Calculated properties

r²SCAN run on GeBi3O7 [C2221] finished: lattice constant a = 7.678 Å, lattice constant b = 10.51 Å, lattice constant c = 7.480 Å, density = 8.931 g/cm³, mean distance to the nearest neighbour = 2.079 Å, mean distance from Ge to its 6 nearest neighbours = 1.936 Å
r²SCAN run on Ni3 Ru1 Si8 [Fmmm] finished: lattice constant a = 7.670 Å, lattice constant b = 7.697 Å, lattice constant c = 10.89 Å
r²SCAN run on Al5 In1 P5 Sb1 [Cm] finished: lattice constant a = 13.27 Å, lattice constant b = 3.996 Å, lattice constant c = 11.32 Å
r²SCAN+rVV10 run on 4H(b)-TaSe2, Ge replacing Se (GeSe) (site 1 of 2), 1 in 24 finished: lattice constant a = 3.470 Å, lattice constant c = 25.04 Å, mean distance from the doped site to its 3 nearest neighbours = 2.584 Å, change in volume per atom = -0.882 %
r²SCAN run on Ba2Ag3GaAl4 [C222] finished: lattice constant a = 6.485 Å, lattice constant b = 6.492 Å, lattice constant c = 11.14 Å
r²SCAN run on Ti4VN4 [I4/m] finished: lattice constant a = 6.564 Å, lattice constant c = 4.250 Å, density = 5.413 g/cm³, mean distance to the nearest neighbour = 2.028 Å, shortest distance between two atoms = 2.025 Å
r²SCAN run on Al1 Ir1 Ru1 Zr1 [F-43m] finished: lattice constant a = 6.284 Å, density = 11.01 g/cm³, mean distance to the nearest neighbour = 2.721 Å, shortest distance between two atoms = 2.721 Å
r²SCAN run on Ge2 Sb1 Ti5 [I4/mcm] finished: lattice constant a = 6.709 Å, lattice constant c = 12.00 Å